1. aqueous cleavage of the Ti-N bond of Ti(NH2)3-NHTi(NH2)3 (a cluster model of a nitrogen-rich nitride of Ti) by water, hydrolysis pathway, in pure water, 3 extra water molecules treated explicitly: r2SCAN-D4/SMD//B3LYP-D4 (remark: this method missed its lab check; includes the metal's uptake of water; the metal may hold too few waters; forms with a further bridge, which can be much lower, were left out) Gibbs free energy of the reactant complex relative to the separated reactants at 25 °C -390.2 kJ mol⁻¹, Gibbs energy of activation Δ‡G from separated reactants (titanium–nitrogen bond cleavage, T = 25 °C) -368.2 kJ mol⁻¹
2. the aqueous cleavage of the Zn-O bond of Zn(OH)(H2O)2-OSn(OH)3 (a cluster model of an oxide of In, Ga, Zn or Sn, such as IGZO or ITO) by H2O2 (keeping its O-O bond), 3 further explicit waters, etchant at 1 mol/L, a path on which the metal first binds the new group: PBE0-D3(BJ)/SMD//B3LYP-D4 (remark: this method missed its lab check; includes the metal's uptake of water; the metal may hold too few waters; forms with a further bridge, which can be much lower, were left out) Gibbs free energy of the reactant complex relative to the separated reactants at 25 °C -90.6 kJ mol⁻¹, ΔG_TS1 relative to the sum of the isolated reactants (Zn–O bond making, T = 25 °C) -75.0 kJ mol⁻¹, ΔG for forming the first intermediate, with the bond unbroken and a new non-water ligand on the metal, from the separate reactants at 25 °C -73.8 kJ mol⁻¹, ΔG(separated reactants → Int2) at 25 °C, with the bond still intact and a new ligand other than water on the metal -79.5 kJ mol⁻¹, Gibbs energy ΔG of the Zn–O bond-breaking transition state TS3 at 25 °C referenced to infinitely separated reactants -46.9 kJ mol⁻¹, G_rel of the product complex (25 °C, reference: infinitely separated reactants) -60.7 kJ mol⁻¹
3. the aqueous cleavage of the Si-O bond of Si(OH)2-O in the ring Si(OH)2O(SiH2O) (a cluster model of strained SiO2) by HO2⁻ (keeping its O-O bond), 3 further explicit waters, etchant at 1 mol/L, associative path: ωB97M-V/SMD//B3LYP-D4 (remark: this method missed its lab check) Gibbs free energy of the reactant complex relative to the separated reactants at 25 °C -23.7 kJ mol⁻¹, ΔG_TS1 relative to the sum of the isolated reactants (Si–O bond making, T = 25 °C) 11.7 kJ mol⁻¹, Gibbs free energy of the intermediate (adduct) relative to the separated reactants at 25 °C -50.5 kJ mol⁻¹, Gibbs energy of the Si–O cleavage transition state (TS2) at 25 °C measured from the reactants at infinite separation -45.4 kJ mol⁻¹, G_rel of the product complex (25 °C, reference: infinitely separated reactants) -93.4 kJ mol⁻¹
4. water attack on cluster-modeled SiO2 (Si(OH)3-OSi(OH)2F) with Si-O bond rupture in aqueous solution, model with 3 extra explicit waters, reacting associatively in pure water: LC-ωPBE-D3(BJ)/SMD//B3LYP-D4 (remark: this method missed its lab check) Gibbs free energy of the reactant complex relative to the separated reactants at 25 °C 1.8 kJ mol⁻¹, ΔG_TS1 relative to the sum of the isolated reactants (Si–O bond making, T = 25 °C) 54.9 kJ mol⁻¹, G_rel of the 1st intermediate (adduct, T = 25 °C, referenced to separated reactants) 52.9 kJ mol⁻¹, Gibbs energy ΔG of the 2nd intermediate (addition complex) relative to the infinitely separated reactants at 25 °C 73.4 kJ mol⁻¹, G_rel of the product complex (25 °C, reference: infinitely separated reactants) 18.1 kJ mol⁻¹
5. aqueous oxidation of the Si-Si bond of SiH-Si at a corner of a ten-atom cage cut from silicon and capped with H, as on a (111) face (a cluster model of silicon) by H2O2 with F⁻, 3 extra explicit H2O, preassociated etchant at 1 mol/L, multistep oxidation: PBE0-D3(BJ)/SMD//B3LYP-D4 (remark: this method missed its lab check) Gibbs free energy of the reactant complex relative to the separated reactants at 25 °C 27.7 kJ mol⁻¹, ΔG‡(TS1) relative to separated reactants (Si–O formation + 2 H transfers, 25 °C) 82.5 kJ mol⁻¹, ΔG of the pre-cleavage intermediate measured from the separated reactants at 25 °C 70.9 kJ mol⁻¹, G_rel of TS2 (Si–O formation, Si–Si and O–O scission, 4 × H transfer, 25 °C, zero at isolated reactants) 94.5 kJ mol⁻¹, G_rel of the product complex (25 °C, reference: infinitely separated reactants) -407.3 kJ mol⁻¹
6. aqueous oxidation of the Si-Ge bond of Si(OH)-Ge at a corner of a ten-atom cage cut from silicon and capped with H, as on a (111) face, with Si elsewhere (a cluster model of SiGe) by HO2⁻, 1 M etchant, +3 explicit H2O, multi-step oxidation: LC-ωPBE-D3(BJ)/SMD//B3LYP-D4 (remark: this method missed its lab check) Gibbs free energy of the reactant complex relative to the separated reactants at 25 °C -17.5 kJ mol⁻¹, ΔG_TS1 relative to the sum of the isolated reactants (Si–O bond making, T = 25 °C) 29.0 kJ mol⁻¹, Gibbs free energy of the intermediate (adduct) relative to the separated reactants at 25 °C 16.1 kJ mol⁻¹, free energy of the second transition state (formation of the Ge-O bond with cleavage of the Si-Ge and O-O bonds) with respect to the isolated reactants at 25 °C 47.1 kJ mol⁻¹, G_rel of the product complex (25 °C, reference: infinitely separated reactants) -423.8 kJ mol⁻¹
7. hydrolytic cleavage by H3O⁺(aq) of the Ge–O bond in Ge(OH)3-OH, extra explicit waters: 3, etchant: 1 M, mechanism: associative: PBE0-D3(BJ)/SMD//B3LYP-D4 (remark: this method missed its lab check; probably too high, as the hydronium must stay beside the bond) Gibbs free energy of the reactant complex relative to the separated reactants at 25 °C 22.6 kJ mol⁻¹, ΔG‡(TS1) vs. separated reactants (Ge–O formation + H transfer, 25 °C) 45.5 kJ mol⁻¹, Gibbs free energy of the intermediate (adduct) relative to the separated reactants at 25 °C 45.4 kJ mol⁻¹, free energy of the second transition state (Ge–O bond breaking and hydrogen transfer) with respect to the isolated reactants at 25 °C 45.6 kJ mol⁻¹, G_rel of the product complex (25 °C, reference: infinitely separated reactants) 20.9 kJ mol⁻¹
8. the aqueous oxidation of the Ge-Si bond of GeH(SiH3)2-SiH3 (a cluster model of SiGe) by H2O2 with NH3, 3 further explicit waters, etchant at 1 mol/L, its parts already together, multistep oxidation: ωB97M-V/C-PCM//B3LYP-D4 (remark: this method missed its lab check) Gibbs free energy of the reactant complex relative to the separated reactants at 25 °C 40.6 kJ mol⁻¹, ΔG_TS1 relative to the sum of the isolated reactants (Si–O bond making, T = 25 °C) 67.8 kJ mol⁻¹, ΔG of the pre-cleavage intermediate measured from the separated reactants at 25 °C 57.1 kJ mol⁻¹, Gibbs energy of the second transition state relative to the separated reactants (Ge-O forms, Ge-Si breaks, O-O breaks and 2 H transfers, 25 °C) 83.0 kJ/mol, G_rel of the product complex (25 °C, reference: infinitely separated reactants) -371.7 kJ mol⁻¹
9. aqueous Si(GeH3)(OH)2-GeH3 + OH⁻ reaction (Si–Ge cleavage, SiGe cluster model), extra explicit waters: 2, etchant: 1 M, mechanism: associative: LC-ωPBE-D3(BJ)/SMD//B3LYP-D4 (remark: this method missed its lab check) Gibbs free energy of the reactant complex relative to the separated reactants at 25 °C -19.0 kJ mol⁻¹, ΔG_TS1 relative to the sum of the isolated reactants (Si–O bond making, T = 25 °C) 34.6 kJ mol⁻¹, G_rel of the 1st intermediate (adduct, T = 25 °C, referenced to separated reactants) 2.8 kJ mol⁻¹, ΔG(separated reactants → Int2) at 25 °C, with the bond cleaved and a new substituent on the central atom -24.7 kJ mol⁻¹, Gibbs energy ΔG of transition state 3 (hydrogen transfer step) with respect to infinitely separated reactants at 25 °C -21.7 kJ mol⁻¹, G_rel of the product complex (25 °C, reference: infinitely separated reactants) -111.6 kJ mol⁻¹
10. wet-etch step in which OH⁻, with N(CH3)4⁺ present, breaks the Si-Si bond of SiH-Si at a corner of a ten-atom silicon cluster terminated by H (cluster model of the (111) Si face), in aqueous solution, 3 additional explicit water molecules, 1 M preassociated etchant, associative pathway: PBE0-D3(BJ)/SMD//B3LYP-D4 (remark: this method missed its lab check) Gibbs free energy of the reactant complex relative to the separated reactants at 25 °C 25.5 kJ mol⁻¹, ΔG_TS1 relative to the sum of the isolated reactants (Si–O bond making, T = 25 °C) 52.3 kJ mol⁻¹, G_rel of the 1st intermediate (adduct, T = 25 °C, referenced to separated reactants) 26.8 kJ mol⁻¹, ΔG(separated reactants → Int2) at 25 °C, with the bond cleaved and a new substituent on the central atom 28.5 kJ mol⁻¹, Gibbs energy ΔG of transition state 3 (hydrogen transfer step) with respect to infinitely separated reactants at 25 °C 49.4 kJ mol⁻¹, G_rel of the product complex (25 °C, reference: infinitely separated reactants) -27.2 kJ mol⁻¹
11. H3PO4-facilitated water attack on cluster-modeled SiGe (SiH(OH)2-GeH3) with Si-Ge bond rupture in an aqueous medium, extra explicit waters: 3, etchant: 1 M, mechanism: associative: r2SCAN-D4/SMD//B3LYP-D4 (remark: this method missed its lab check) Gibbs free energy of the reactant complex relative to the separated reactants at 25 °C 15.0 kJ mol⁻¹, G_rel of the 1st intermediate (adduct, T = 25 °C, referenced to separated reactants) 66.3 kJ mol⁻¹, Gibbs energy of the Si–Ge cleavage transition state (TS2) at 25 °C measured from the reactants at infinite separation 76.4 kJ mol⁻¹, ΔG(separated reactants → Int2) at 25 °C, with the bond cleaved and a new substituent on the central atom 49.3 kJ mol⁻¹, G_rel of the product complex (25 °C, reference: infinitely separated reactants) -78.0 kJ mol⁻¹
12. NH3-facilitated water attack on cluster-modeled SiGe (GeH(SiH3)(OH)-SiH3) with Ge-Si bond rupture in an aqueous medium, extra explicit waters: 3, etchant: 1 M, mechanism: associative: ωB97M-V/SMD//B3LYP-D4 (remark: this method missed its lab check) Gibbs free energy of the reactant complex relative to the separated reactants at 25 °C 20.5 kJ mol⁻¹, G_rel of the 1st intermediate (adduct, T = 25 °C, referenced to separated reactants) 55.8 kJ mol⁻¹, Gibbs energy of the Ge–Si cleavage transition state (TS2) at 25 °C measured from the reactants at infinite separation 122.8 kJ mol⁻¹, ΔG(separated reactants → Int2) at 25 °C, with the bond cleaved and a new substituent on the central atom 113.2 kJ mol⁻¹, Gibbs energy ΔG of transition state 3 (hydrogen transfer step) with respect to infinitely separated reactants at 25 °C 124.5 kJ mol⁻¹, G_rel of the product complex (25 °C, reference: infinitely separated reactants) 1.0 kJ mol⁻¹
13. aqueous cleavage of the Si-C bond of Si(OH)2F-CH2SiH3 (a cluster model of SiC or SiCO) by water (helped by ethylenediamine), extra explicit waters: 3, etchant: 1 M, mechanism: associative: r2SCAN-D4/SMD//B3LYP-D4 (remark: this method missed its lab check) Gibbs free energy of the reactant complex relative to the separated reactants at 25 °C -9.7 kJ mol⁻¹, ΔG‡(TS1) relative to separated reactants (Si–O formation + 2 H transfers, 25 °C) 30.7 kJ mol⁻¹, Gibbs free energy of the intermediate (adduct) relative to the separated reactants at 25 °C 25.3 kJ mol⁻¹, ΔG‡ of TS2 for Si–C cleavage with 2 H transfers at 25 °C, measured from the separated reactants 106.2 kJ mol⁻¹, G_rel of the product complex (25 °C, reference: infinitely separated reactants) -92.7 kJ mol⁻¹
14. NH3-mediated water attack that cleaves the Si–C bond of Si(OSiH3)(OH)2-CH3 (a molecular model of a low-κ organosilicate) in aqueous solution, extra explicit waters: 3, etchant: 1 M, mechanism: associative: LC-ωPBE-D3(BJ)/SMD//B3LYP-D4 (remark: this method missed its lab check) Gibbs free energy of the reactant complex relative to the separated reactants at 25 °C 16.6 kJ mol⁻¹, ΔG‡(TS1) vs. separated reactants (Si–O formation + H transfer, 25 °C) 60.3 kJ mol⁻¹, Gibbs free energy of the intermediate (adduct) relative to the separated reactants at 25 °C 62.0 kJ mol⁻¹, Gibbs energy of the Si–C cleavage/H-transfer transition state (TS2) at 25 °C measured from the reactants at infinite separation 159.4 kJ mol⁻¹, G_rel of the product complex (25 °C, reference: infinitely separated reactants) -74.9 kJ mol⁻¹
15. OH⁻/N(CH3)4⁺-driven aqueous cleavage of the Si-N bond in the SiO_xN_y model cluster Si(OSiH3)3-NHSiH3, 3 additional explicit water molecules, 1 M preassociated etchant, associative pathway: PBE0-D3(BJ)/SMD//B3LYP-D4 (remark: this method missed its lab check) Gibbs free energy of the reactant complex relative to the separated reactants at 25 °C 26.9 kJ mol⁻¹, ΔG_TS1 relative to the sum of the isolated reactants (Si–O bond making, T = 25 °C) 42.0 kJ mol⁻¹, Gibbs free energy of the intermediate (adduct) relative to the separated reactants at 25 °C -6.3 kJ mol⁻¹, G(TS2) − ΣG(isolated reactants) for Si–N bond breaking with 2 H transfers at 25 °C 38.3 kJ mol⁻¹, G_rel of the product complex (25 °C, reference: infinitely separated reactants) -44.0 kJ mol⁻¹
16. aqueous Al(OH)2(H2O)-NH2 + HCl reaction (Al–N cleavage, AlN cluster model), 3 extra explicit H2O, [preassociated etchant] = 1 M, via initial coordination of the entering group to the metal: DLPNO-CCSD(T)/CBS//B3LYP-D4 plus ωB97M-V/SMD solvation (remark: this method missed its lab check; includes the metal's uptake of water; the metal may hold too few waters) Gibbs free energy of the reactant complex relative to the separated reactants at 25 °C -25.8 kJ mol⁻¹, ΔG‡(TS1) vs. separated reactants (Al–Cl formation + H transfer, 25 °C) 6.1 kJ mol⁻¹, Gibbs free energy of the intermediate (bond intact, new non-water ligand on the metal) relative to the separated reactants at 25 °C -19.2 kJ mol⁻¹, Gibbs energy of the Al–N cleavage transition state (TS2) at 25 °C measured from the reactants at infinite separation 18.2 kJ mol⁻¹, G_rel of the product complex (25 °C, reference: infinitely separated reactants) -34.9 kJ mol⁻¹
17. Ga–O bond cleavage in GaCl2(H2O)-OGa(OH)2(H2O) (a cluster model of Ga2O3) by F⁻ in aqueous solution, with 3 extra explicit water molecules and 1 M etchant, route where the new group first attaches to the metal: r2SCAN-D4/SMD//B3LYP-D4 (remark: this method missed its lab check; includes the metal's uptake of water; the metal may hold too few waters; forms with a further bridge, which can be much lower, were left out) Gibbs free energy of the reactant complex relative to the separated reactants at 25 °C -15.9 kJ mol⁻¹, ΔG_TS1 relative to the sum of the isolated reactants (Ga–F bond making, T = 25 °C) 2.6 kJ mol⁻¹, Gibbs free energy of the intermediate (bond intact, new non-water ligand on the metal) relative to the separated reactants at 25 °C -27.5 kJ mol⁻¹, Gibbs energy of the Ga–O cleavage transition state (TS2) at 25 °C measured from the reactants at infinite separation -3.0 kJ mol⁻¹, G_rel of the product complex (25 °C, reference: infinitely separated reactants) -19.1 kJ mol⁻¹
18. water-mediated scission of the Si–O bond in the silicon model cluster SiH(SiH3)2–OH in the aqueous phase, model with 3 extra explicit waters, reacting associatively in pure water: LC-ωPBE-D3(BJ)/SMD//B3LYP-D4 (remark: this method missed its lab check) Gibbs free energy of the reactant complex relative to the separated reactants at 25 °C 10.9 kJ mol⁻¹, G_rel of the 1st intermediate (adduct, T = 25 °C, referenced to separated reactants) 97.4 kJ mol⁻¹, Gibbs energy ΔG of the 2nd intermediate (addition complex) relative to the infinitely separated reactants at 25 °C 86.9 kJ mol⁻¹, Gibbs energy ΔG of the Si–O bond-breaking transition state TS3 at 25 °C referenced to infinitely separated reactants 89.5 kJ mol⁻¹, G_rel of the product complex (25 °C, reference: infinitely separated reactants) 11.3 kJ mol⁻¹
19. the aqueous cleavage of the Si-O bond of Si(OSiH3)F2-OSiH3 (a cluster model of SiO2) by HF2⁻, 6 further explicit waters, etchant at 1 mol/L, associative path: ωB97M-V/SMD//B3LYP-D4 (remark: this method missed its lab check) Gibbs free energy of the reactant complex relative to the separated reactants at 25 °C 29.5 kJ mol⁻¹, ΔG_TS1 relative to the sum of the isolated reactants (Si–F bond making, T = 25 °C) 30.0 kJ mol⁻¹, G_rel of the 1st intermediate (adduct, T = 25 °C, referenced to separated reactants) 2.6 kJ mol⁻¹, G_rel of the second TS (H transfer and Si–F bond formation, 25 °C, zero at the isolated reactants) 30.8 kJ mol⁻¹, Gibbs energy ΔG of the 2nd intermediate (addition complex) relative to the infinitely separated reactants at 25 °C 1.6 kJ mol⁻¹, Gibbs free energy change for forming the third intermediate (adduct) from the isolated reactants at 25 °C -7.0 kJ mol⁻¹
20. scission of the Si-N bond of Si(OH)3-NH2 (a Si3N4 model cluster) by HF2⁻ in aqueous solution, extra explicit waters: 6, etchant: 1 M, mechanism: associative: ωB97M-V/SMD//B3LYP-D4 (remark: this method missed its lab check) Gibbs free energy of the reactant complex relative to the separated reactants at 25 °C 3.0 kJ mol⁻¹, ΔG_TS1 relative to the sum of the isolated reactants (Si–F bond making, T = 25 °C) 23.9 kJ mol⁻¹, Gibbs free energy of the intermediate (adduct) relative to the separated reactants at 25 °C -28.5 kJ mol⁻¹, Gibbs energy of the Si–N cleavage transition state (TS2) at 25 °C measured from the reactants at infinite separation -20.7 kJ mol⁻¹, G_rel of the product complex (25 °C, reference: infinitely separated reactants) -39.5 kJ mol⁻¹
21. the aqueous cleavage of the Si-Si bond of SiF3-Si(OH)3 (a cluster model of silicon) by water, 3 further explicit waters, in pure water, associative path: ωB97M-V/C-PCM//B3LYP-D4 (remark: this method missed its lab check) Gibbs free energy of the reactant complex relative to the separated reactants at 25 °C 3.4 kJ mol⁻¹, ΔG‡(TS1) relative to separated reactants (Si–O formation + 2 H transfers, 25 °C) 47.8 kJ mol⁻¹, Gibbs free energy of the intermediate (adduct) relative to the separated reactants at 25 °C 25.1 kJ mol⁻¹, G(TS2) − G(separated reactants) for Si–Si cleavage with H transfer at 25 °C 92.5 kJ mol⁻¹, G_rel of the product complex (25 °C, reference: infinitely separated reactants) -112.9 kJ mol⁻¹
22. Ge–Ge bond rupture on HF2⁻ attack in aqueous medium (germanium represented by the cluster GeH2(GeH3)–GeH3), with 4 extra water molecules treated explicitly, 1 mol L⁻¹ etchant, direct pathway involving no adduct: ωB97M-V/C-PCM//B3LYP-D4 (remark: this method missed its lab check) Gibbs free energy of the reactant complex relative to the separated reactants at 25 °C 42.7 kJ mol⁻¹, Gibbs free energy of the intermediate (bond cleaved, new group on the central atom) relative to the separated reactants at 25 °C 141.3 kJ mol⁻¹
23. the aqueous cleavage of the Ta-O bond of TaO(OH)2-OTaO(OH)2 (a cluster model of Ta2O5) by H3PO4, 1 further explicit water, etchant at 1 mol/L, a path on which the metal first binds the new group: r2SCAN-D4/SMD//B3LYP-D4 (remark: this method missed its lab check; includes the metal's uptake of water; the metal may hold too few waters; forms with a further bridge, which can be much lower, were left out) Gibbs free energy of the reactant complex relative to the separated reactants at 25 °C -41.1 kJ mol⁻¹, ΔG for forming the first intermediate, with the bond unbroken and a new non-water ligand on the metal, from the separate reactants at 25 °C -82.4 kJ mol⁻¹, G_rel of the second TS (H transfer and Ta–O bond formation, 25 °C, zero at the isolated reactants) -77.5 kJ mol⁻¹, ΔG(separated reactants → Int2) at 25 °C, with the bond still intact and a new ligand other than water on the metal -95.6 kJ mol⁻¹, Gibbs energy ΔG of the Ta–O bond-breaking transition state TS3 at 25 °C referenced to infinitely separated reactants -35.7 kJ mol⁻¹, G_rel of the product complex (25 °C, reference: infinitely separated reactants) -48.2 kJ mol⁻¹
24. scission of the Si-N bond of Si(OH)3-NHSiH3 (a Si3N4 model cluster) by OH⁻ in aqueous solution, extra explicit waters: 2, etchant: 1 M, mechanism: associative: r2SCAN-D4/SMD//B3LYP-D4 (remark: this method missed its lab check) Gibbs free energy of the reactant complex relative to the separated reactants at 25 °C -23.5 kJ mol⁻¹, ΔG_TS1 relative to the sum of the isolated reactants (Si–O bond making, T = 25 °C) 27.6 kJ mol⁻¹, G_rel of the 1st intermediate (adduct, T = 25 °C, referenced to separated reactants) 2.4 kJ mol⁻¹, ΔG(separated reactants → TS2) at 25 °C (H transfer) 24.9 kJ mol⁻¹, Gibbs energy ΔG of the 2nd intermediate (addition complex) relative to the infinitely separated reactants at 25 °C 26.7 kJ mol⁻¹, G_rel of the product complex (25 °C, reference: infinitely separated reactants) -50.5 kJ mol⁻¹